{"formula": "Sc2Ni2Zn", "sg": "Immm", "xc": "DFT-r2SCAN", "r2SCAN λ⟨ω²⟩ with spin-orbit correction where applied [meV²]": 141, "ω_log [meV]": 18.2}
{"formula": "ScZr2Sb", "sg": "Cmcm, No. 63", "xc": "Eliashberg theory (on r2SCAN's linear response, with PBEsol's spin-orbit correction)", "r2SCAN λ⟨ω²⟩ with spin-orbit correction where applied [meV²]": 128, "ω_log [meV]": 15.3}
{"formula": "Sc5Ir3", "sg": "P63/mcm, No. 193", "xc": "Eliashberg theory (on r2SCAN's linear response, with PBEsol's spin-orbit correction)", "r2SCAN λ⟨ω²⟩ with spin-orbit correction where applied [meV²]": 131, "ω_log [meV]": 9.7}
{"formula": "Sc4ZrN5", "sg": "Immm, No. 71", "xc": "DFT-r2SCAN", "r2SCAN λ⟨ω²⟩ with spin-orbit correction where applied [meV²]": 749, "r2SCAN logarithmically averaged phonon energy ħω_log, with the spin-orbit coupling correction if any [meV]": 45.8}
{"formula": "Ti3Si2", "sg": "P4/mbm, No. 127", "xc": "DFT-r2SCAN", "r2SCAN λ⟨ω²⟩ with spin-orbit correction where applied [meV²]": 316, "r2SCAN logarithmically averaged phonon energy ħω_log, with the spin-orbit coupling correction if any [meV]": 27.8}
{"formula": "Hf2InN", "sg": "P63/mmc", "xc": "Eliashberg theory (on r2SCAN's linear response, with PBEsol's spin-orbit correction)", "r2SCAN λ⟨ω²⟩ with spin-orbit correction where applied [meV²]": 301, "r2SCAN logarithmically averaged phonon energy ħω_log, with the spin-orbit coupling correction if any [meV]": 18.9}
{"formula": "Ag3Al5", "sg": "Cm, No. 8", "xc": "DFT-r2SCAN", "r2SCAN λ⟨ω²⟩ with spin-orbit correction where applied [meV²]": 180, "r2SCAN logarithmically averaged phonon energy ħω_log, with the spin-orbit coupling correction if any [meV]": 19.3}
{"formula": "Ti6GeC4As", "sg": "P-6m2, No. 187", "xc": "DFT-r2SCAN", "r2SCAN λ⟨ω²⟩ with spin-orbit correction where applied [meV²]": 480, "ω_log [meV]": 28.9}
{"formula": "CaAuSn", "sg": "Imm2", "xc": "Eliashberg theory (on r2SCAN's linear response, with PBEsol's spin-orbit correction)", "r2SCAN λ⟨ω²⟩ with spin-orbit correction where applied [meV²]": 66, "ω_log [meV]": 9.8}
{"formula": "TbPd2Cu3", "sg": "P6/mmm, No. 191", "xc": "DFT-r2SCAN", "r2SCAN λ⟨ω²⟩ with spin-orbit correction where applied [meV²]": 41, "r2SCAN logarithmically averaged phonon energy ħω_log, with the spin-orbit coupling correction if any [meV]": 11.7}
{"formula": "Zr3InC4", "sg": "Pm-3m, No. 221", "xc": "DFT-r2SCAN", "r2SCAN λ⟨ω²⟩ with spin-orbit correction where applied [meV²]": 452, "r2SCAN logarithmically averaged phonon energy ħω_log, with the spin-orbit coupling correction if any [meV]": 31.4, "thermodynamic critical magnetic field at 0 K [mT]": 0}
{"formula": "La4P3Se", "sg": "Cmmm, No. 65", "xc": "DFT-r2SCAN", "r2SCAN λ⟨ω²⟩ with spin-orbit correction where applied [meV²]": 90, "r2SCAN logarithmically averaged phonon energy ħω_log, with the spin-orbit coupling correction if any [meV]": 18.8}
{"formula": "famatinite-type Cu3AsSe4", "xc": "DFT-r2SCAN", "r2SCAN λ⟨ω²⟩ with spin-orbit correction where applied [meV²]": 50, "r2SCAN logarithmically averaged phonon energy ħω_log, with the spin-orbit coupling correction if any [meV]": 11.7}
{"formula": "CaRuGe", "sg": "P4/nmm", "xc": "DFT-r2SCAN", "r2SCAN λ⟨ω²⟩ with spin-orbit correction where applied [meV²]": 76, "r2SCAN logarithmically averaged phonon energy ħω_log, with the spin-orbit coupling correction if any [meV]": 15.3}
{"formula": "Sc3Ni4Ge4", "sg": "Immm, No. 71", "xc": "DFT-r2SCAN", "r2SCAN λ⟨ω²⟩ with spin-orbit correction where applied [meV²]": 131, "r2SCAN logarithmically averaged phonon energy ħω_log, with the spin-orbit coupling correction if any [meV]": 18.7}
{"formula": "In3Te4", "sg": "C2/m, No. 12", "xc": "Eliashberg theory (on r2SCAN's linear response, with PBEsol's spin-orbit correction)", "r2SCAN λ⟨ω²⟩ with spin-orbit correction where applied [meV²]": 43, "r2SCAN logarithmically averaged phonon energy ħω_log, with the spin-orbit coupling correction if any [meV]": 7.2}